We ran r2SCAN, against HSE06's band edges on a Na_Zn center in tetragonal CdZnSi2P4 in No. 82 and found that its acceptor ionization energy is 0.27 eV and its depth of the deepest CTL from the closest band edge is 0.27 eV. When Sc on Hf's site in Sr2HfO4 in P42/ncm is calculated with r2SCAN, against HSE06's band edges, the acceptor ionization energy is 1.15 eV, the depth of the deepest CTL from the closest band edge is 1.15 eV, the defect-related photoluminescence (PL) peak energy is 3.20 eV and the classical capture barrier is 2.38 eV. We ran a hydrogen-like model (on r2SCAN+rVV10's band mass) on a N_i center in monoclinic BiSb7Te12 in No. 12 (remark: a hydrogen-like estimate) and found that its acceptor ionization energy is 0.00 eV. When vanadium incorporated on the Sn sublattice in monoclinic BeSnAsP in No. 9 is calculated with r2SCAN, against HSE06's band edges, the acceptor ionization energy is 0.23 eV, the depth of the deepest CTL from the closest band edge is 0.23 eV, the defect-related photoluminescence (PL) peak energy is 1.00 eV and the classical capture barrier is 1.53 eV. We ran r2SCAN, against HSE06's band edges on a Ni_Bi center in orthorhombic Bi2ZrO5 in No. 62 and found that its acceptor ionization energy is 0.04 eV and its depth of the deepest CTL from the closest band edge is 0.22 eV. We ran a hydrogen-like model (on r2SCAN+rVV10's band mass) on K on Ge's site in GeAs2Se4 in R-3m (remark: a hydrogen-like estimate) and found that its acceptor ionization energy is 0.00 eV and its depth of the deepest CTL from the closest band edge is 0.00 eV. We ran r2SCAN+rVV10, against HSE06's band edges on an As_Se center in cinnabar-type mercury(II) selenide and found that its acceptor ionization energy is 0.47 eV and its depth of the deepest CTL from the closest band edge is 0.47 eV. We ran r2SCAN, against HSE06's band edges on an Ag_In center in WZ indium monophosphide and found that its acceptor ionization energy is 0.16 eV and its depth of the deepest CTL from the closest band edge is 0.60 eV. We ran r2SCAN, against HSE06's band edges on Fe on Ge's site in Ge3Si in P-4m2 and found that its acceptor ionization energy is 0.31 eV and its depth of the deepest CTL from the closest band edge is 0.31 eV. When Be on In's site in InAlN2 in Pna21 is calculated with r2SCAN, against HSE06's band edges, the acceptor ionization energy is 1.12 eV and the depth of the deepest CTL from the closest band edge is 1.12 eV. We ran r2SCAN, against HSE06's band edges on a Mg_In center in tetragonal ordered In0.5Al0.5P in No. 115 and found that its acceptor ionization energy is 0.07 eV and its depth of the deepest CTL from the closest band edge is 0.07 eV. We ran r2SCAN, against HSE06's band edges on a Zn_Ti center in tetragonal dizinc titanate (Zn2TiO4) in No. 95 and found that its acceptor ionization energy is 1.11 eV and its depth of the deepest CTL from the closest band edge is 1.44 eV. We ran r2SCAN, against HSE06's band edges on P on S's site in Ag2Ga2SeS3 in C2 and found that its acceptor ionization energy is 1.04 eV and its depth of the deepest CTL from the closest band edge is 0.99 eV. We ran r2SCAN, against HSE06's band edges on an In_Si center in tetragonal Ag6SiO4(SO4) in No. 141 and found that its acceptor ionization energy is 0.14 eV and its depth of the deepest CTL from the closest band edge is 0.14 eV. When a Mg_Al center in orthorhombic potassium metaaluminate (KAlO2) in No. 61 is calculated with r2SCAN, against HSE06's band edges, the acceptor ionization energy is 1.93 eV, the depth of the deepest CTL from the closest band edge is 1.93 eV, the defect-related photoluminescence (PL) peak energy is 2.71 eV and the classical capture barrier is 1.49 eV. When Cu on Be's site in Be4Te3Se in P-4m2 is calculated with r2SCAN, against HSE06's band edges, the acceptor ionization energy is 0.92 eV and the depth of the deepest CTL from the closest band edge is 0.92 eV. We ran r2SCAN, against HSE06's band edges on a Ga_Si center in keatite silicon(IV) oxide and found that its acceptor ionization energy is 2.70 eV and its depth of the deepest CTL from the closest band edge is 2.70 eV. When a Cu_Zn center in cubic ordered ZnSe0.875S0.125 in No. 216 is calculated with r2SCAN, against HSE06's band edges, the acceptor ionization energy is 1.12 eV and the depth of the deepest CTL from the closest band edge is 1.12 eV. When V on Mo's site in MoSeS in P-3m1 is calculated with r2SCAN+rVV10, against HSE06's band edges, the acceptor ionization energy is 0.10 eV and the depth of the deepest CTL from the closest band edge is 0.10 eV. We ran a hydrogen-like model (on r2SCAN+rVV10's band mass) on a Li_Zn center in trigonal ordered ZnTe0.8Se0.2 in No. 156 (remark: a hydrogen-like estimate) and found that its acceptor ionization energy is 0.10 eV and its depth of the deepest CTL from the closest band edge is 0.10 eV. We ran r2SCAN+rVV10, against HSE06's band edges on an O_i center in monoclinic Sn2Te5 in No. 12 and found that its acceptor ionization energy is 0.09 eV and its depth of the deepest CTL from the closest band edge is 0.09 eV. We ran r2SCAN, against HSE06's band edges on a Fe_Al center in monoclinic GaAl2P3 in No. 9 and found that its acceptor ionization energy is 1.36 eV and its depth of the deepest CTL from the closest band edge is 0.93 eV. When Mn on Al's site in Cu2Al2Se3S in C2 is calculated with r2SCAN, against HSE06's band edges, the acceptor ionization energy is 0.19 eV and the depth of the deepest CTL from the closest band edge is 0.19 eV. When Pb on Te's site in V2Te2O9 in Fdd2 is calculated with r2SCAN, against HSE06's band edges, the acceptor ionization energy is 1.43 eV and the depth of the deepest CTL from the closest band edge is 1.43 eV. When Sn on Si's site in SiN2 in Pa-3 is calculated with r2SCAN, against HSE06's band edges, the acceptor ionization energy is 4.02 eV and the depth of the deepest CTL from the closest band edge is 2.72 eV. When a Na_Mg center in cubic ordered Mg0.25Zn0.75Se in No. 215 is calculated with r2SCAN, against HSE06's band edges, the acceptor ionization energy is 0.57 eV and the depth of the deepest CTL from the closest band edge is 0.57 eV. We ran r2SCAN, against HSE06's band edges on an Al_Si center in forsterite (dimagnesium silicate) in No. 62 and found that its acceptor ionization energy is 2.10 eV, its depth of the deepest CTL from the closest band edge is 2.10 eV, its defect-related photoluminescence (PL) peak energy is 3.19 eV and its classical capture barrier is 1.82 eV. When an O_i center in galena (lead monosulfide) is calculated with r2SCAN+rVV10, against HSE06's band edges, the acceptor ionization energy is 0.23 eV and the depth of the deepest CTL from the closest band edge is 0.23 eV. When a Sb_Te center in tetragonal CuZn2GaTe4 in No. 121 is calculated with r2SCAN, against HSE06's band edges, the acceptor ionization energy is 0.17 eV and the depth of the deepest CTL from the closest band edge is 0.17 eV. When Ag on Hg's site in MgHg2S3 in Imm2 is calculated with r2SCAN+rVV10, against HSE06's band edges, the acceptor ionization energy is 0.49 eV and the depth of the deepest CTL from the closest band edge is 0.49 eV. We ran a hydrogen-like model (on r2SCAN+rVV10's band mass) on interstitial F in wurtzite InAs in P63mc (remark: a hydrogen-like estimate) and found that its acceptor ionization energy is 0.04 eV and its depth of the deepest CTL from the closest band edge is 0.04 eV. We ran a hydrogen-like model (on r2SCAN+rVV10's band mass) on a F_i center in monoclinic Ag2CdSnSe3S in No. 8 (remark: a hydrogen-like estimate) and found that its acceptor ionization energy is 0.05 eV and its depth of the deepest CTL from the closest band edge is 0.05 eV.